Calculated properties

WC predicts that ordered InAs0.5Sb0.5 (Cm, No. 8) has a volume of 31.2 Å³/atom.
PBEsol predicts that TiPtZn (P4mm, No. 99) has a volume of 14.6 Å³/atom.